Simulation summary

| compound | case | method | remark | result |
|---|---|---|---|---|
| bare W(110) | reaction Ta(NMe2)5 → Ta(NMe2)4* + NMe2* (Ta(NMe2)5 = pentakis(dimethylamido)tantalum) at a full inhibitor layer of butanethiol (bound by BuSH → C4H9* + S* + ½ H2; 2.7 per nm²), less one molecule per cell,, 1.48 nm² cell, gas at 10 Pa | transition-state theory on rev-vdW-DF2//r2SCAN+rVV10 | not checked against measurements; a product has no bond to the surface, and might desorb; from a constrained structure, not a true saddle; the inhibitors move aside, over an unknown barrier; the product can fall back, so it assumes a further step that takes 1 s; with estimated vibrations | base-10 logarithm of the per-site net rate in s⁻¹ at 150 °C, assuming no competing reactions -10.8; base-10 logarithm of the per-site net rate in s⁻¹ at 250 °C, assuming no competing reactions -12.2; base-10 logarithm of the per-site net rate in s⁻¹ at 350 °C, assuming no competing reactions -13.1 |
| a-Si3N4 surface bearing 4.3 NH2 groups and 4.3 NH groups per nm² | reaction N-H* + TiCl4 → N-TiCl3* + HCl at a full inhibitor layer of acetic acid (bound by AcOH + NH2* → C2H3O2* + NH3; 4.3 per nm²), 1.16 nm² cell, gas at 10 Pa | transition-state theory on optB88-vdW//r2SCAN+rVV10 | not checked against measurements; its edge-sharing tetrahedra may be unusually reactive; one patch of a glass that a learned potential made; the slab has a lower form; with estimated vibrations | base-10 logarithm of the per-site net rate in s⁻¹ at 150 °C, assuming no competing reactions -3.1; base-10 logarithm of the per-site net rate in s⁻¹ at 250 °C, assuming no competing reactions -2.5; base-10 logarithm of the per-site net rate in s⁻¹ at 350 °C, assuming no competing reactions -2.2 |
| amorphous SiO2 surface with an OH density of 4.1 nm⁻² | reaction O-H* + HfCp(NMe2)3 → O-Hf(C5H5)(NMe2)2* + HNMe2 (HfCp(NMe2)3 = (cyclopentadienyl)tris(dimethylamido)hafnium) at a full inhibitor layer of acetic acid (bound by AcOH + OH* → C2H3O2* + H2O; 3.4 per nm²), 1.45 nm² cell, gas at 10 Pa | transition-state theory on optB88-vdW//r2SCAN+rVV10 | not checked against measurements; an unconfirmed saddle; one patch of a glass that a learned potential made; the slab has a lower form; with estimated vibrations | base-10 logarithm of the per-site net rate in s⁻¹ at 150 °C, assuming no competing reactions -2.3; base-10 logarithm of the per-site net rate in s⁻¹ at 250 °C, assuming no competing reactions -2.9; base-10 logarithm of the per-site net rate in s⁻¹ at 350 °C, assuming no competing reactions -3.2 |
| amorphous Al2O3 surface with an OH density of 7.2 nm⁻² | reaction O-H* + MoO2Cl2 → O-MoO2Cl* + HCl at a full inhibitor layer of (dimethylamino)trimethylsilane (bound by SiMe3(NMe2) + H* → SiC3H9* + C2H7N; 2.7 per nm²), less one molecule per cell,, 1.11 nm² cell, gas at 10 Pa | transition-state theory on rev-vdW-DF2//r2SCAN+rVV10 | not checked against measurements; one patch of a glass that a learned potential made; the slab has a lower form; with estimated vibrations | base-10 logarithm of the per-site net rate in s⁻¹ at 250 °C, assuming no competing reactions 4.2; base-10 logarithm of the per-site net rate in s⁻¹ at 400 °C, assuming no competing reactions 3.9; base-10 logarithm of the per-site net rate in s⁻¹ at 550 °C, assuming no competing reactions 3.4 |
| clean ruthenium (0001) surface | reaction Ru(dmbd)(CO)3 → Ru(dmbd)(CO)3* (between the inhibitors; Ru(dmbd)(CO)3 = tricarbonyl(2,3-dimethylbutadiene)ruthenium) at a full inhibitor layer of acetylacetone (enol) (bound by Hacac → C5H7O2* + ½ H2; 2.5 per nm²), less one molecule per cell,, 1.57 nm² cell, gas at 10 Pa | transition-state theory on rev-vdW-DF2//r2SCAN+rVV10 | not checked against measurements; from a constrained structure, not a true saddle; other bonds change too; the top may be a constrained point on the way into the layer; with estimated vibrations | base-10 logarithm of the per-site net rate in s⁻¹ at 150 °C, assuming no competing reactions -0.8; base-10 logarithm of the per-site net rate in s⁻¹ at 250 °C, assuming no competing reactions -1.1; base-10 logarithm of the per-site net rate in s⁻¹ at 350 °C, assuming no competing reactions -1.3 |
| amorphous HfO2 with 6.7 OH per nm² | reaction O-[C3H9Si]* + MoO2Cl2 → O-MoOCl2(O[C3H9Si])* at a full inhibitor layer of (dimethylamino)trimethylsilane (bound by SiMe3(NMe2) + H* → SiC3H9* + C2H7N; 2.5 per nm²), less one molecule per cell,, 1.19 nm² cell, gas at 10 Pa | transition-state theory on HSE06-D3(BJ)//r2SCAN+rVV10 | not checked against measurements; one patch of a glass that a learned potential made; with estimated vibrations | base-10 logarithm of the per-site net rate in s⁻¹ at 250 °C, assuming no competing reactions -8.9; base-10 logarithm of the per-site net rate in s⁻¹ at 400 °C, assuming no competing reactions -5.6; base-10 logarithm of the per-site net rate in s⁻¹ at 550 °C, assuming no competing reactions -5.0 |